* Ga-Zn-O in the amorphous phase (Ga:Zn at. ratio 1:2), O atom (bonded to 4 Zn; to 3 Zn without the defect; 3.85 Å from the defect) at interstitial H (charge -1; as a hydroxyl; nearest metals Ga at 2.3 Å, Ga at 2.5 Å, Ga at 2.5 Å, Zn at 3.0 Å and Zn at 3.5 Å): HSE06 on r2SCAN geometries (remark: such values missed their lab check; a learned potential made the glass; metals trap two of the electrons, and in HSE06 such forms are almost never as stable as charge +1) nuclear quadrupole coupling constant C_Q of ¹⁷O 1.96 MHz
* In-Ga-O in the amorphous phase (In:Ga at. ratio 2:1), O atom (bonded to 2 In and 1 Ga; 1.77 Å from the defect) at interstitial H (charge -1; as a hydroxyl; nearest metals Ga at 2.3 Å, Ga at 2.4 Å, In at 2.6 Å, In at 2.8 Å and Ga at 3.0 Å): HSE06 on r2SCAN geometries (remark: such values missed their lab check; a learned potential made the glass; it may ionize in a larger cell; metals trap two of the electrons, and in HSE06 such forms are almost never as stable as charge +1; includes a lasting rearrangement of the glass; the sign means little, as η is near 1) nuclear quadrupole coupling constant C_Q of ¹⁷O 5.13 MHz
* In-Ga-O in the amorphous phase (In:Ga at. ratio 1:2), O atom (bonded to 1 In and 2 Ga; 2.80 Å from the defect) at an O vacancy holding two H (charge 0; as two H on metals; the missing O was bonded to 3 Ga; nearest metals Ga at 1.9 Å, Ga at 2.3 Å, Ga at 2.4 Å, Ga at 2.9 Å and Ga at 3.0 Å): LAK on r2SCAN geometries (remark: such values missed their lab check; a learned potential made the glass) nuclear quadrupole coupling constant C_Q of ¹⁷O 4.97 MHz
* Ga2O3 in the amorphous phase, O atom (bonded to 3 Ga; 2.95 Å from the defect) at an O vacancy holding one H (charge +1; as H on metal; the missing O was bonded to 3 Ga; nearest metals Ga at 1.7 Å, Ga at 2.1 Å, Ga at 2.3 Å, Ga at 3.3 Å and Ga at 3.3 Å): LAK on r2SCAN geometries (remark: such values missed their lab check; a learned potential made the glass) nuclear quadrupole coupling constant C_Q of ¹⁷O 5.66 MHz
* In-Ga-O in the amorphous phase (In:Ga at. ratio 1:1), O atom (bonded to 1 In and 2 Ga; 3.63 Å from the defect) at interstitial H (charge -1; as H on metal; nearest metals Ga at 1.5 Å, Ga at 1.7 Å, Ga at 2.9 Å, In at 3.0 Å and In at 3.3 Å): HSE06 on r2SCAN geometries (remark: such values missed their lab check; a learned potential made the glass; usually not the lowest form at this charge) nuclear quadrupole coupling constant C_Q of ¹⁷O 4.39 MHz
* amorphous Ga-Zn oxide (Ga:Zn = 5:1), O atom (bonded to 3 Ga at 1.82 to 1.90 Å), defect-free, quenched sample 6: r2SCAN (remark: such values missed their lab check; a learned potential made the glass) nuclear quadrupole coupling constant C_Q of ¹⁷O 5.08 MHz, quadrupolar asymmetry parameter ηQ 0.44
* In-Zn-O in the amorphous phase (In:Zn at. ratio 5:1), O atom (bonded to 3 In at 2.05 to 2.10 Å), undefected host, quenched structure no. 7: HSE06 on r2SCAN geometries (remark: such values missed their lab check; a learned potential made the glass) nuclear quadrupole coupling constant C_Q of ¹⁷O 4.73 MHz
* amorphous In-Ga-Zn-O (In:Ga:Zn = 1:2:1), O atom (of a hydroxyl; neighbours Ga at 1.88 Å (which has 4 O), Zn at 2.07 Å (4 O); H at 0.969 Å; 0.97 Å from the defect) at interstitial H (charge -1; as a hydroxyl; nearest metals Ga at 2.4 Å, Zn at 2.6 Å, In at 3.0 Å, Ga at 3.1 Å and Ga at 3.5 Å): LAK on r2SCAN geometries (remark: such values missed their lab check; a learned potential made the glass; it may ionize in a larger cell; metals trap two of the electrons, and in HSE06 such forms are almost never as stable as charge +1; the sign means little, as η is near 1) nuclear quadrupole coupling constant C_Q of ¹⁷O -7.01 MHz, quadrupolar asymmetry parameter ηQ 0.77
* In-Ga-O in the amorphous phase (In:Ga at. ratio 1:5), O atom (bonded to 3 Ga; 2.34 Å from the defect) at interstitial H (charge -1; as a hydroxyl; nearest metals Ga at 2.3 Å, Ga at 2.7 Å, Ga at 2.7 Å, Ga at 2.7 Å and In at 2.8 Å): r2SCAN (remark: such values missed their lab check; a learned potential made the glass; metals trap two of the electrons, and in HSE06 such forms are almost never as stable as charge +1; includes a lasting rearrangement of the glass) nuclear quadrupole coupling constant C_Q of ¹⁷O 5.63 MHz, quadrupolar asymmetry parameter ηQ 0.48
* amorphous In-Ga-Zn-O (In:Ga:Zn = 4:1:1), O atom (bonded to 2 In and 1 Ga; 2.47 Å from the defect) at interstitial H (charge +1; as a hydroxyl; nearest metals In at 2.6 Å, In at 2.7 Å, In at 2.7 Å, In at 3.0 Å and In at 3.1 Å): HSE06 on r2SCAN geometries (remark: such values missed their lab check; a learned potential made the glass) nuclear quadrupole coupling constant C_Q of ¹⁷O 3.60 MHz
* a-InGaZnO4 obtained at a quenching rate of 3 K ps⁻¹, O atom (neighbours Ga at 1.85 Å (which has 5 O), Zn at 2.15 Å (4 O), In at 2.23 Å (6 O), In at 2.25 Å (5 O); 2.44 Å from the defect) at an O vacancy (charge +2; the missing O was bonded to 2 In and 1 Ga; nearest metals Ga at 2.3 Å, In at 2.5 Å, Zn at 2.6 Å, In at 2.9 Å and Zn at 3.2 Å): HSE06 on r2SCAN geometries (remark: such values missed their lab check; a learned potential made the glass; includes a lasting rearrangement of the glass) nuclear quadrupole coupling constant C_Q of ¹⁷O 4.05 MHz, quadrupolar asymmetry parameter ηQ 0.51
* Ga-Zn-O in the amorphous phase (Ga:Zn at. ratio 2:1), O atom (bonded to 2 Ga and 1 Zn; 2.81 Å from the defect) at an O vacancy (charge +2; the missing O was bonded to 3 Ga; nearest metals Ga at 2.3 Å, Ga at 2.4 Å, Ga at 2.7 Å, Zn at 2.9 Å and Ga at 3.1 Å): HSE06 on r2SCAN geometries (remark: such values missed their lab check; a learned potential made the glass; includes a lasting rearrangement of the glass; the sign means little, as η is near 1) nuclear quadrupole coupling constant C_Q of ¹⁷O 3.49 MHz
* Ga-Zn-O in the amorphous phase (Ga:Zn at. ratio 1:1), O atom (bonded to 1 Ga and 2 Zn; to 2 Ga and 1 Zn without the defect; 3.11 Å from the defect) at an O vacancy (charge +2; the missing O was bonded to 1 Ga and 2 Zn; nearest metals Zn at 2.5 Å, Zn at 2.5 Å, Ga at 2.8 Å, Ga at 3.1 Å and Ga at 3.4 Å): r2SCAN (remark: such values missed their lab check; a learned potential made the glass; includes a lasting rearrangement of the glass) nuclear quadrupole coupling constant C_Q of ¹⁷O 5.52 MHz, quadrupolar asymmetry parameter ηQ 0.87
* Ga-Zn-O in the amorphous phase (Ga:Zn at. ratio 1:5), O atom (bonded to 1 Ga and 3 Zn; to 1 Ga and 2 Zn without the defect; 3.69 Å from the defect) at an O vacancy (charge 0; the missing O was bonded to 1 Ga and 3 Zn; nearest metals Ga at 1.4 Å, Zn at 1.7 Å, Zn at 2.0 Å, Zn at 2.3 Å and Zn at 3.4 Å): r2SCAN (remark: such values missed their lab check; a learned potential made the glass) nuclear quadrupole coupling constant C_Q of ¹⁷O -1.11 MHz, quadrupolar asymmetry parameter ηQ 0.43
* In-Zn-O in the amorphous phase (In:Zn at. ratio 1:2), O atom (bonded to 2 In and 2 Zn; 3.86 Å from the defect) at interstitial H (charge +1; as a hydroxyl; nearest metals Zn at 2.4 Å, Zn at 2.4 Å, Zn at 2.5 Å, Zn at 2.6 Å and In at 2.6 Å): r2SCAN (remark: such values missed their lab check; a learned potential made the glass) nuclear quadrupole coupling constant C_Q of ¹⁷O 2.40 MHz, quadrupolar asymmetry parameter ηQ 0.15
* amorphous In-Ga-Zn-O (In:Ga:Zn = 1:3:6), O atom (bonded to 2 Ga and 1 Zn; 2.42 Å from the defect) at interstitial H (charge -1; as H on metal; nearest metals Ga at 1.6 Å, Ga at 2.0 Å, Ga at 2.9 Å, In at 3.0 Å and Zn at 3.3 Å): r2SCAN (remark: such values missed their lab check; a learned potential made the glass; usually not the lowest form at this charge) nuclear quadrupole coupling constant C_Q of ¹⁷O 5.68 MHz, quadrupolar asymmetry parameter ηQ 0.30
* In-Zn-O in the amorphous phase (In:Zn at. ratio 1:3), O atom (of a hydroxyl; neighbours Zn at 2.06 Å (which has 4 O), Zn at 2.07 Å (4 O), Zn at 2.12 Å (4 O); H at 0.972 Å; 0.97 Å from the defect) at interstitial H (charge +1; as a hydroxyl; nearest metals Zn at 2.3 Å, Zn at 2.4 Å, Zn at 2.5 Å, Zn at 2.8 Å and In at 3.3 Å): r2SCAN (remark: such values missed their lab check; a learned potential made the glass; includes a lasting rearrangement of the glass) nuclear quadrupole coupling constant C_Q of ¹⁷O -5.10 MHz, quadrupolar asymmetry parameter ηQ 0.84
* amorphous In-Ga-Zn-O (In:Ga:Zn = 2:1:2), O atom (bonded to 2 In and 1 Ga; 2.98 Å from the defect) at an O vacancy holding one H (charge +1; as H on metal; the missing O was bonded to 3 In and 1 Zn; nearest metals In at 1.8 Å, Zn at 2.0 Å, In at 2.2 Å, Ga at 3.5 Å and Zn at 3.7 Å): r2SCAN (remark: such values missed their lab check; a learned potential made the glass; includes a lasting rearrangement of the glass) nuclear quadrupole coupling constant C_Q of ¹⁷O 4.91 MHz, quadrupolar asymmetry parameter ηQ 0.15
* amorphous In-Ga-Zn-O (In:Ga:Zn = 1:4:1), O atom (bonded to 3 Ga and 1 Zn; to 2 Ga and 1 Zn without the defect; 2.92 Å from the defect) at an O vacancy (charge +2; the missing O was bonded to 3 Ga; nearest metals Ga at 2.4 Å, Ga at 2.8 Å, Ga at 2.9 Å, Ga at 3.2 Å and Ga at 3.3 Å): LAK on r2SCAN geometries (remark: such values missed their lab check; a learned potential made the glass; includes a lasting rearrangement of the glass; the sign means little, as η is near 1) nuclear quadrupole coupling constant C_Q of ¹⁷O -2.37 MHz
* amorphous In-Ga-Zn-O (In:Ga:Zn = 5:1:3), O atom (bonded to 2 In and 2 Zn; 3.70 Å from the defect) at an O vacancy (charge +2; the missing O was bonded to 2 In and 2 Zn; nearest metals In at 2.1 Å, Zn at 2.4 Å, In at 2.5 Å, Zn at 2.7 Å and Zn at 2.9 Å): HSE06 on r2SCAN geometries (remark: such values missed their lab check; a learned potential made the glass; includes a lasting rearrangement of the glass) nuclear quadrupole coupling constant C_Q of ¹⁷O 1.68 MHz
* amorphous In-Ga-Zn oxide (In:Ga:Zn = 1:3:2), O atom (bonded to 2 Ga and 1 Zn; 2.56 Å from the defect) at an O vacancy with one H 3.9 Å away (charge -1; as H on metal; the missing O was bonded to 1 Ga and 3 Zn; the metals nearest to the vacant site are Ga at 1.6 Å, Zn at 1.6 Å, Ga at 2.0 Å, Ga at 3.2 Å and Ga at 3.3 Å): LAK on r2SCAN geometries (remark: such values missed their lab check; a learned potential made the glass; it may ionize in a larger cell; metals trap two of the electrons, and in HSE06 such forms are almost never as stable as charge +1) nuclear quadrupole coupling constant C_Q of ¹⁷O 3.92 MHz
* amorphous In-Ga-Zn-O (In:Ga:Zn = 2:3:1), O atom (bonded to 2 In and 2 Ga; 2.61 Å from the defect) at interstitial H (charge -1; as H on metal; nearest metals Ga at 1.7 Å, In at 1.9 Å, Ga at 2.8 Å, Ga at 3.0 Å and Ga at 3.0 Å): HSE06 on r2SCAN geometries (remark: such values missed their lab check; a learned potential made the glass; usually not the lowest form at this charge) nuclear quadrupole coupling constant C_Q of ¹⁷O 2.07 MHz
* amorphous In-Ga-Zn oxide (In:Ga:Zn = 1:1:4), O atom (bonded to 1 In and 2 Zn; to 1 In and 3 Zn without the defect; 1.87 Å from the defect) at an O vacancy (charge +2; the missing O was bonded to 1 In and 3 Zn; nearest metals Zn at 1.8 Å, Zn at 2.0 Å, Zn at 2.2 Å, In at 2.4 Å and Ga at 3.5 Å): LAK on r2SCAN geometries (remark: such values missed their lab check; a learned potential made the glass) nuclear quadrupole coupling constant C_Q of ¹⁷O 5.29 MHz
* amorphous In-Ga-Zn oxide (In:Ga:Zn = 3:1:1), O atom (bonded to 3 In; 2.11 Å from the defect) at interstitial H (charge +1; as a hydroxyl; nearest metals Zn at 2.4 Å, In at 2.6 Å, In at 2.7 Å, In at 2.8 Å and In at 3.4 Å): LAK on r2SCAN geometries (remark: such values missed their lab check; a learned potential made the glass) nuclear quadrupole coupling constant C_Q of ¹⁷O 2.92 MHz